DFT results

Crystal  Space group  Case  Functional  E_form [eV]
Ca8As5P  I-4  neutral Ca vacancy (site 2 of 2), 28-atom cell, from the pure elements  PET-OMat-S (machine-learned potential)  2.65